First-principles data

crystal & symmetry & method & average interband ε₂ between 800 and 2500 nm \\
\hline
LaPdP & No. 109 & DFT (r2SCAN) & 14 \\
ScPd$_6$Cu$_5$ & No. 65 & DFT (r2SCAN) & 34 \\
SrMg4In8 & I4/mmm & DFT (r2SCAN) & 61 \\
ZrPd$_7$Sb$_2$ & No. 139 & DFT (r2SCAN) & 36 \\
CuAg$_5$Zn$_2$ & No. 38 & DFT (r2SCAN) & 23 \\
CaIrGa & No. 62 & DFT (r2SCAN) & 29 \\
V4Ru5Ga & P4/mmm & DFT (r2SCAN) & 39 \\
ordered ScIn$_{0.5}$Ga$_{0.5}$ & No. 123 & DFT (r2SCAN) & 28 \\
Ti6CrRh5 & Cmmm & DFT (r2SCAN) & 32 \\
Ti$_3$Fe$_2$Ru & No. 123 & DFT (r2SCAN) & 30 \\
Mg4PdPt5 & Pmmm & DFT (r2SCAN) & 37 \\
ScTi$_2$Ru & No. 71 & DFT (r2SCAN) & 29 \\
Sc$_2$NbAlB$_8$ & No. 191 & DFT (r2SCAN) & 22 \\
Sr$_2$AgGa$_3$Al$_4$ & No. 115 & DFT (r2SCAN) & 27 \\
HfPdGa & No. 189 & DFT (r2SCAN) & 23 \\
LaNbIr$_2$Al & No. 119 & DFT (r2SCAN) & 33 \\
Sc$_3$CuIn$_3$Si$_2$ & No. 189 & DFT (r2SCAN) & 29 \\
SmAuSb$_2$ & No. 129 & r2SCAN+rVV10 & 21 \\
Sc$_4$IrCu$_2$Al & No. 166 & DFT (r2SCAN) & 32 \\
LaIr$_2$SnP & No. 129 & DFT (r2SCAN) & 26 \\
SrCu3Sb2 & C2/m & DFT (r2SCAN) & 17 \\
BaPdZn2Ga & P4/mmm & DFT (r2SCAN) & 14 \\
MnRh$_2$As & No. 71 & DFT (r2SCAN) & 24 \\
La$_6$CoIn$_2$C & No. 148 & DFT (r2SCAN) & 34 \\
TaPd$_8$Zn$_2$ & No. 12 & DFT (r2SCAN) & 45 \\
IrZn$_8$Ga$_2$ & No. 12 & DFT (r2SCAN) & 44 \\
KNa2 & P63/mmc & DFT (r2SCAN) & 9.1 \\
ordered Mg$_{0.2}$Zn$_{0.8}$Zr & No. 123 & DFT (r2SCAN) & 32 \\
LaRuIr$_2$Ga$_4$ & No. 166 & DFT (r2SCAN) & 29 \\
La$_2$Zn$_5$Ge & No. 63 & DFT (r2SCAN) & 34 \\
monoclinic IrAg3I2Cl6 & C2/m & r2SCAN+rVV10 & 4.2 \\
Ru$_2$HfGa & No. 123 & DFT (r2SCAN) & 10 \\